DFT results

Crystal & System & Theory & Remark & Ru solute magnetic moment [μ_B] \\
\hline
Ru at the Σ17 (410)[001] symmetric-tilt GB of fcc Cu & substituting for Cu, 1.26 solute atoms per nm² & r2SCAN & the functionals differ on the solute's moment & 1.36 \\